Calculated properties

Task: estimate the PBE0-D3(BJ)/SMD//B3LYP-D4 with 12 explicit outer waters result for the reaction [In(H2O)6]³⁺ + C6H5N3 ⇌ [In(C6H5N3)(H2O)5]³⁺ + H2O in aqueous solution (ligand, in any protonation state: benzotriazole) (remark: the same calculation in ωB97M-V/SMD missed its lab check; the method's mean absolute error on like measurements is 2.2 log units).
Answer: log10 of the binding constant at 25 °C 0.7

Task: estimate the ωB97M-V/C-PCM//B3LYP-D4 with no outer waters result for the reaction [Cu(H2O)6]²⁺(aq) + F⁻(aq) ⇌ [CuF(H2O)5]⁺(aq) + H2O (remark: the same calculation in ωB97M-V/SMD missed its lab check).
Answer: log10 of the binding constant at 25 °C 18.5

Task: estimate the ωB97M-V/SMD//B3LYP-D4 with 12 explicit outer waters plus a DLPNO-CCSD(T) correction found without them result for [Ru(H2O)6]²⁺ + NH2OH ⇌ [Ru(NH2OH)(H2O)5]²⁺ + H2O in water (ligand, in any protonation state: hydroxylamine) (remark: the same calculation in ωB97M-V/SMD missed its lab check; the method's mean absolute error on like measurements is 2.3 log units; a structure keeps a stray imaginary mode).
Answer: log10 of the binding constant at 25 °C 10.2

Q: What does DLPNO-CCSD(T)/CBS//B3LYP-D4 plus ωB97M-V/SMD solvation with no outer waters give for the binding of the NO3⁻ anion to [Cd(H2O)7]²⁺ yielding [Cd(NO3)(H2O)5]⁺ + 2 H2O in water (ligand, in any protonation state: nitrate) (remark: the same calculation in ωB97M-V/SMD missed its lab check; the method's mean absolute error on like measurements is 9.5 log units)?
A: The log10 of the binding constant at 25 °C is 5.1.

Task: estimate the ωB97M-V/SMD//B3LYP-D4 with no outer waters result for the aqueous equilibrium [Zn(H2O)6]²⁺ + C4H5NO4²⁻ ⇌ [Zn(C4H5NO4)(H2O)3] + 3 H2O (ligand, in any protonation state: iminodiacetate) (remark: this method missed its lab check; the method's mean absolute error on like measurements is 8.1 log units).
Answer: log10 of the binding constant at 25 °C 19.7 and standard Gibbs energy of reaction at 25 °C -112.4 kJ/mol

Q: What does DLPNO-CCSD(T)/CBS//B3LYP-D4 plus ωB97M-V/SMD solvation with no outer waters give for the aqueous equilibrium [Cu(C2H8N2)(H2O)]⁺ + C2H8N2 ⇌ [Cu(C2H8N2)2]⁺ + H2O (ligand, in any protonation state: ethylenediamine) (remark: the same calculation in ωB97M-V/SMD missed its lab check; the method's mean absolute error on like measurements is 9.5 log units)?
A: The log10 of the binding constant at 25 °C is 6.9.

Task: estimate the r²SCAN-D4/SMD//B3LYP-D4 with no outer waters result for the reaction [Fe(NH2OH)(H2O)5]³⁺ + NH2OH ⇌ [Fe(NH2OH)2(H2O)4]³⁺ + H2O in aqueous solution (ligand, in any protonation state: hydroxylamine) (remark: the same calculation in ωB97M-V/SMD missed its lab check; the method's mean absolute error on like measurements is 8.8 log units).
Answer: log10 of the binding constant at 25 °C 7.8

Task: estimate the LC-ωPBE-D3(BJ)/SMD//B3LYP-D4 with no outer waters result for the binding of the C3H3N2⁻ anion to [Cd(H2O)7]²⁺ yielding [Cd(C3H3N2)(H2O)5]⁺ + 2 H2O in water (ligand, in any protonation state: pyrazole) (remark: the same calculation in ωB97M-V/SMD missed its lab check; the method's mean absolute error on like measurements is 8.8 log units).
Answer: log10 of the binding constant at 25 °C 15.1

Task: estimate the ωB97M-V/C-PCM//B3LYP-D4 with no outer waters result for the conversion of aqueous [Co(H2O)6]²⁺ to [Co(H3SiO4)(H2O)5]⁺ by uptake of H3SiO4⁻ and loss of H2O (ligand, in any protonation state: silicate) (remark: the same calculation in ωB97M-V/SMD missed its lab check).
Answer: log10 of the binding constant at 25 °C 15.5

Task: estimate the PBE0-D3(BJ)/SMD//B3LYP-D4 with no outer waters result for [Zn(H2O)6]²⁺ + CH5N ⇌ [Zn(CH5N)(H2O)5]²⁺ + H2O in water (ligand, in any protonation state: methylamine) (remark: the same calculation in ωB97M-V/SMD missed its lab check; the method's mean absolute error on like measurements is 8.8 log units).
Answer: log10 of the binding constant at 25 °C 4.0

Task: estimate the r²SCAN-D4/SMD//B3LYP-D4 with 12 explicit outer waters result for [Ni(H2O)6]²⁺ + C2H4N4 ⇌ [Ni(C2H4N4)(H2O)5]²⁺ + H2O in water (ligand, in any protonation state: 3-amino-1,2,4-triazole) (remark: the same calculation in ωB97M-V/SMD missed its lab check; the method's mean absolute error on like measurements is 1.9 log units).
Answer: log10 of the binding constant at 25 °C 4.9

Q: What does ωB97M-V/SMD//B3LYP-D4 with 12 explicit outer waters give for [Ru(H2O)6]²⁺ + NH3 ⇌ [Ru(NH3)(H2O)5]²⁺ + H2O in water (remark: this method missed its lab check; the method's mean absolute error on like measurements is 1.8 log units; a structure keeps a stray imaginary mode)?
A: The log10 of the binding constant at 25 °C is 9.1 and the standard Gibbs energy of reaction at 25 °C is -51.8 kJ/mol.

Q: What does r²SCAN-D4/SMD//B3LYP-D4 with no outer waters give for [In(H2O)6]³⁺(aq) + Cl⁻(aq) ⇌ [InCl(H2O)5]²⁺(aq) + H2O (remark: the same calculation in ωB97M-V/SMD missed its lab check; the method's mean absolute error on like measurements is 8.8 log units)?
A: The log10 of the binding constant at 25 °C is 14.7.

Q: What does ωB97M-V/SMD//B3LYP-D4 with 12 explicit outer waters plus a DLPNO-CCSD(T) correction found without them give for [Co(H2O)6]³⁺(aq) + Cl⁻(aq) ⇌ [CoCl(H2O)5]²⁺(aq) + H2O (remark: the same calculation in ωB97M-V/SMD missed its lab check; the method's mean absolute error on like measurements is 2.3 log units; a large T1 diagnostic)?
A: The log10 of the binding constant at 25 °C is 5.6.

Q: What does ωB97M-V/C-PCM//B3LYP-D4 with no outer waters give for HPO4²⁻ binding to [In(H2O)6]³⁺ in water to give [In(HPO4)(H2O)5]⁺ with release of H2O (ligand, in any protonation state: phosphate) (remark: the same calculation in ωB97M-V/SMD missed its lab check)?
A: The log10 of the binding constant at 25 °C is 36.4.

Q: What does PBE0-D3(BJ)/SMD//B3LYP-D4 with no outer waters give for the aqueous equilibrium [Cu(H2O)4]⁺ + CH3S⁻ ⇌ [Cu(CH3S)(H2O)2] + 2 H2O (ligand, in any protonation state: methanethiolate) (remark: the same calculation in ωB97M-V/SMD missed its lab check; the method's mean absolute error on like measurements is 8.8 log units)?
A: The log10 of the binding constant at 25 °C is 22.3.

Task: estimate the ωB97M-V/SMD//B3LYP-D4 with 12 explicit outer waters result for the reaction [Fe(H2O)6]³⁺ + C2H3N ⇌ [Fe(C2H3N)(H2O)5]³⁺ + H2O in aqueous solution (ligand, in any protonation state: acetonitrile) (remark: this method missed its lab check; the method's mean absolute error on like measurements is 1.8 log units; a structure keeps a stray imaginary mode).
Answer: log10 of the binding constant at 25 °C -2.5 and standard Gibbs energy of reaction at 25 °C 14.3 kJ/mol

Q: What does PBE0-D3(BJ)/SMD//B3LYP-D4 with 12 explicit outer waters give for [Zn(H2O)6]²⁺ + C7H6N2 ⇌ [Zn(C7H6N2)(H2O)5]²⁺ + H2O in water (ligand, in any protonation state: benzimidazole) (remark: the same calculation in ωB97M-V/SMD missed its lab check; the method's mean absolute error on like measurements is 2.2 log units)?
A: The log10 of the binding constant at 25 °C is 5.0.

Task: estimate the LC-ωPBE-D3(BJ)/SMD//B3LYP-D4 with no outer waters result for the aqueous equilibrium [Cu(H2O)4]⁺ + C2H4NO2⁻ ⇌ [Cu(C2H4NO2)(H2O)] + 3 H2O (ligand, in any protonation state: glycinate) (remark: the same calculation in ωB97M-V/SMD missed its lab check; the method's mean absolute error on like measurements is 8.8 log units).
Answer: log10 of the binding constant at 25 °C 13.6

Task: estimate the PBE0-D3(BJ)/SMD//B3LYP-D4 with 12 explicit outer waters result for the reaction [Cr(NH3)4(H2O)2]³⁺ + NH3 ⇌ [Cr(NH3)5(H2O)]³⁺ + H2O in aqueous solution (remark: the same calculation in ωB97M-V/SMD missed its lab check; the method's mean absolute error on like measurements is 2.2 log units).
Answer: log10 of the binding constant at 25 °C 3.7

Q: What does ωB97M-V/C-PCM//B3LYP-D4 with no outer waters give for the formation of the neutral complex [Sr(C3H2O4)(H2O)6] from [Sr(H2O)9]²⁺ and C3H2O4²⁻ with release of 3 H2O in aqueous solution (ligand, in any protonation state: malonate) (remark: the same calculation in ωB97M-V/SMD missed its lab check)?
A: The log10 of the binding constant at 25 °C is 11.1.

Task: estimate the r²SCAN-D4/SMD//B3LYP-D4 with no outer waters result for the solution-phase equilibrium C2H8N2 + [Pd(H2O)4]²⁺ ⇌ [Pd(C2H8N2)(H2O)2]²⁺ + 2 H2O (solvent: water) (ligand, in any protonation state: ethylenediamine) (remark: the same calculation in ωB97M-V/SMD missed its lab check; the method's mean absolute error on like measurements is 8.8 log units).
Answer: log10 of the binding constant at 25 °C 33.4

Task: estimate the PBE0-D3(BJ)/SMD//B3LYP-D4 with 12 explicit outer waters result for the aqueous equilibrium [Co(H2O)6]²⁺ + CH2N5⁻ ⇌ [Co(CH2N5)(H2O)5]⁺ + H2O (ligand, in any protonation state: 5-aminotetrazolate) (remark: the same calculation in ωB97M-V/SMD missed its lab check; the method's mean absolute error on like measurements is 2.2 log units).
Answer: log10 of the binding constant at 25 °C 5.8

Task: estimate the PBE0-D3(BJ)/SMD//B3LYP-D4 with no outer waters result for the aqueous equilibrium [Ni(H2O)6]²⁺ + C10H12N2O8⁴⁻ ⇌ [Ni(C10H12N2O8)(H2O)]²⁻ + 5 H2O (ligand, in any protonation state: ethylenediaminetetraacetate) (remark: the same calculation in ωB97M-V/SMD missed its lab check; the method's mean absolute error on like measurements is 8.8 log units; a species may have a lower form).
Answer: log10 of the binding constant at 25 °C 46.2